DFT results

With r2SCAN+rVV10 shifted to the HSE06 gap, we obtain for trigonal Li2CeI6 [P-31m] a theoretical optical absorption onset relative to Eg of 0.27 eV, a direct-transition absorption onset at α = 10 × 10⁴ cm⁻¹ of 2.19 eV, an absorption coefficient at 589 nm from direct transitions of 1.7 per μm and a η_max of an ideal 0.5 μm thick solar cell (direct transitions only) of 18.4 %. Calculations on BiMgFeO5 [P21/c] with r2SCAN+U shifted to the HSE06 gap yield a theoretical optical absorption onset relative to Eg of 0.53 eV, a direct-transition absorption onset at α = 10 × 10⁴ cm⁻¹ of 3.28 eV, an absorption coefficient at 589 nm from direct transitions of 0.00 per μm and a η_max of an ideal 0.5 μm thick solar cell (direct transitions only) of 10.7 %. Calculations on orthorhombic La2CuInS5 [Pnma] with r2SCAN shifted to the HSE06 gap yield a theoretical optical absorption onset relative to Eg of 0.23 eV, a direct-transition absorption onset at α = 10 × 10⁴ cm⁻¹ of 2.82 eV, an absorption coefficient at 589 nm from direct transitions of 2.2 per μm and a η_max of an ideal 0.5 μm thick solar cell (direct transitions only) of 18.6 %. With r2SCAN+rVV10 shifted to the HSE06 gap, we obtain for orthorhombic Cs2PdI2Cl2 [Pmm2] a theoretical optical absorption onset relative to Eg of 0.70 eV, a direct-transition absorption onset at α = 10 × 10⁴ cm⁻¹ of 3.14 eV, an absorption coefficient at 589 nm from direct transitions of 0.00 per μm and a η_max of an ideal 0.5 μm thick solar cell (direct transitions only) of 4.5 %.